Crystal  Space group  System  Method  Remark  Result
Li₂CaSiO₄ (lithium calcium orthosilicate)  No. 121  Ca_Li[0] center, 32-site supercell  DFT (r2SCAN)  -  average outward displacement of the defect's nearest neighbors 0.249 Å; max. displacement of host atoms 0.251 Å
In3Ga4P5As2  Cm  Se substituting for As (next to 3 Ga and 1 In), 1 in 4  DFT (PBE)  doubtful  energy of substitution 0.25 eV
Ga₂AlP₃  No. 119  -  PBE+D3(BJ)  doubtful: it includes the strain energy of another functional's geometry  formation enthalpy -0.46 eV/atom
RhPtO₄  No. 156  N_O center (site 2 of 4), sublattice concentration 1/16  PBE+D3(BJ)  -  unit-cell parameter a 3.109 Å; unit cell dimension c 8.530 Å; average distance from the impurity site to the 3 nearest atoms 1.968 Å; volume change per atom 0.049 %